## gaseous WF2Cl, name: chlorodifluorotungsten
binary-encounter-Bethe (BEB) theory on G0W0 levels//ωB97X-D3(BJ) results
remark: not checked against measurements
total cross section for ionization by electron impact at 10 eV: 0.146 Å²
total cross section for ionization by electron impact at 12 eV: 0.528 Å²
total cross section for ionization by electron impact at 15 eV: 1.47 Å²
total cross section for ionization by electron impact at 20 eV: 3.73 Å²
total cross section for ionization by electron impact at 30 eV: 6.97 Å²
total cross section for ionization by electron impact at 50 eV: 9.74 Å²

## Si(111)–OH at 100% coverage of the Si atop sites, band of the bend of OH bonded to Si (4 modes per cell) at the reacting site after the step O-H* + MoO2Cl2 → O-MoO2Cl* + HCl, 1.2 nm² supercell
r2SCAN+rVV10 results
remark: not checked against measurements; an idealized termination; the product may have lower forms
per-cell infrared absorption intensity for light polarized normal to the surface: 100 km/mol

## amorphous In-Ga-Zn oxide (In:Ga:Zn = 2:3:1), Zn atom (bonded to 4 O; 2.24 Å from the defect) at an O vacancy holding one H (charge +1; as H on metal; the missing O was bonded to 1 In, 2 Ga and 1 Zn; nearest metals Ga at 1.8 Å, Zn at 2.2 Å, In at 2.4 Å, Ga at 3.1 Å and Zn at 3.5 Å)
r2SCAN meta-GGA results
remark: not checked against measurements; a learned potential made the glass; includes a lasting rearrangement of the glass; without the cell's charged background, about 0.2 eV higher per unit of positive charge; with the core hole its sign may differ
initial-state Zn 1s binding energy relative to the average for zinc in the defect-free film: 0.20 eV
Zn 1s BE shift (initial state only, same atom, defective minus pristine): 0.03 eV

## gas-phase dissociative electron attachment e⁻ + PMe2(OiPr) → PMe(OiPr) + CH3⁻
CCSD(T)//ωB97X-D3(BJ) results
remark: not checked against measurements
thermodynamic threshold energy at 0 K: 2.96 eV

## reaction Ti(CH3CH(CH3)O)* → Ti(CH3CH(CH2)O)* + H* on Si/Ti-terminated Ti5Si3(0001)
RPBE//rev-vdW-DF2 results
remark: the program warned about an electronic state
activation barrier relative to the adsorbed reactant: 0.95 eV

## In-Ga-Zn oxide (amorphous, 3:1:1 metal atomic ratio), Zn atom (bonded to 4 O; 3.23 Å from the defect) at interstitial H (charge +1; as a hydroxyl; nearest metals In at 2.6 Å, In at 2.6 Å, In at 2.6 Å, Ga at 2.7 Å and In at 2.8 Å)
HSE06 on r2SCAN geometries results
remark: such values missed their lab check; a learned potential made the glass; includes a lasting rearrangement of the glass
nuclear quadrupole coupling constant C_Q of ⁶⁷Zn: 9.8 MHz

## amorphous-phase In2O3, O atom (bonded to 4 In at 2.13 to 2.41 Å), defect-free, melt-quenched sample 6
HSE06 on r2SCAN geometries results
remark: such values missed their lab check; a learned potential made the glass
¹⁷O QCC (C_Q): 2.76 MHz

## amorphous In-Ga-O with In:Ga = 1:2, O atom (bonded to 2 In and 1 Ga; 3.47 Å from the defect) at interstitial H (charge -1; as H on metal; nearest metals Ga at 1.5 Å, Ga at 2.8 Å, Ga at 3.0 Å, Ga at 3.3 Å and In at 3.4 Å)
LAK on r2SCAN geometries results
remark: such values missed their lab check; a learned potential made the glass; usually not the lowest form at this charge
¹⁷O QCC (C_Q): 4.59 MHz